Simulation summary

According to rev-vdW-DF2, CH3CH(CH3)CH(CH3)CH3 adsorbed on Ru(10-15) has a zero-point energy change on adsorption (ΔZPE) of -0.05 eV, a q_Bader(ads) of 0.00 e, a ΔWF on adsorption, 1.35 nm² per adsorbate of -0.65 eV and a maximum harmonic vibrational wavenumber of the adsorbate of 3012 cm-1.

At the rev-vdW-DF2 level, Al(CH3)2Br adsorbed on Mo(111) shows a zero-point energy change on adsorption (ΔZPE) of -0.02 eV, a q_Bader(ads) of -0.34 e, a ΔWF on adsorption, 1.2 nm² per adsorbate of -0.22 eV and a maximum harmonic vibrational wavenumber of the adsorbate of 2985 cm-1.

According to rev-vdW-DF2, Al(Me-amd)Cl2 adsorbed on Al-terminated θ-CuAl2(001) (Me-amd: N,N'-dimethylacetamidinate) has a zero-point energy change on adsorption (ΔZPE) of 0.01 eV, a q_Bader(ads) of -2.03 e, a ΔWF on adsorption, 1.46 nm² per adsorbate of 0.36 eV and a maximum harmonic vibrational wavenumber of the adsorbate of 3018 cm-1.

At the rev-vdW-DF2 level, TiF3 adsorbed on Al-terminated Al3Ti(110) shows a zero-point energy change on adsorption (ΔZPE) of 0.03 eV, a q_Bader(ads) of -1.41 e, a ΔWF on adsorption, 1.4 nm² per adsorbate of 0.11 eV and a maximum harmonic vibrational wavenumber of the adsorbate of 473 cm-1.